First-principles data

Crystal	Space group	System	Functional	Remark	Result
monoclinic HfO₂	P2₁/c	(V_O–Mg_Hf) defect complex, O site surrounded by 3 Hf atoms averaging 2.08 Å away, m_tot(q = +2) = 0 μB, m_tot(q = +1) = 1 μB	r2SCAN	one charge is never the lowest (negative U); one vibration describes it poorly; from an extrapolated curve; such values missed their lab check	SHR in charge state +2, from the geometry of charge state +1 36
baddeleyite (ZrO₂)	-	point defect N_O, O site surrounded by 3 Zr atoms averaging 2.09 Å away, m_tot(q = +1) = 0 μB, m_tot(q = 0) = 1 μB	r2SCAN	one charge is never the lowest (negative U); a lower electronic state was found; one vibration describes it poorly; from an extrapolated curve; such values missed their lab check	SHR in charge state 0, from the geometry of charge state +1 93
ZnSe	-	point defect Hᵢ, spin-polarized, total moment 0 μB at charge state +1 and 1 μB at charge state 0	DD-r²SCAN	a lower electronic state was found; one charge is never the lowest (negative U); one vibration describes it poorly; from an extrapolated curve; such values missed their lab check	SHR in charge state 0, from the geometry of charge state +1 64
BN	F4̄3m	point defect Bᵢ, spin-polarized, total moment 1 μB at charge state +2 and 0 μB at charge state +1	HSE06	one charge is never the lowest (negative U); one vibration describes it poorly; such values missed their lab check	SHR in charge state +2, from the geometry of charge state +1 13; effective phonon frequency ħΩ for charge state +2 in the +2/+1 configuration coordinate diagram 89 meV; SHR in charge state +1, from the geometry of charge state +2 28; effective phonon frequency ħΩ for charge state +1 in the +2/+1 configuration coordinate diagram 92 meV
alpha-Al2O3	R-3c	Pt on Al's site, net spin 1 μB at charge -4 and 0 μB at charge -5	r2SCAN	it has rearranged away from the named sites; one charge is never the lowest (negative U); the same atoms are lower as another defect; an unsure charge correction; one vibration describes it poorly; such values missed their lab check	SHR in charge state -4, from the geometry of charge state -5 39; effective phonon frequency ħΩ for charge state -4 in the -4/-5 configuration coordinate diagram 42 meV; SHR in charge state -5, from the geometry of charge state -4 41; effective phonon frequency ħΩ for charge state -5 in the -4/-5 configuration coordinate diagram 48 meV; emission FWHM at 0 K for hole capture in charge state -5 0.50 eV
cubic Sc₂O₃	-	point defect Hᵢ, spin-polarized, total moment 0 μB at charge state +1 and 1 μB at charge state 0	HSE06	one charge is never the lowest (negative U); one vibration describes it poorly; from an extrapolated curve; such values missed their lab check	SHR in charge state 0, from the geometry of charge state +1 52
α-quartz SiO2	P3221	S on O's site next to Sn on Si's site, net spin 0 μB at charge 0 and 1 μB at charge -1	HSE06	one vibration describes it poorly; such values missed their lab check	SHR in charge state 0, from the geometry of charge state -1 80; effective phonon frequency ħΩ for charge state 0 in the 0/-1 configuration coordinate diagram 19 meV; SHR in charge state -1, from the geometry of charge state 0 60; effective phonon frequency ħΩ for charge state -1 in the 0/-1 configuration coordinate diagram 24 meV; emission FWHM at 0 K for hole capture in charge state -1 0.60 eV
monoclinic Ga₂O₃	-	(V_O–C_O) defect complex, O sites: CN = 4 to Ga, d_avg = 2.01 Å, and CN = 3 to Ga, d_avg = 1.87 Å, M = 0 μB (q = +2), 1 μB (q = +1), metastable at q = +1	DD-r²SCAN	one charge is never the lowest (negative U); one vibration describes it poorly; from an extrapolated curve; such values missed their lab check	SHR in charge state +1, from the geometry of charge state +2 66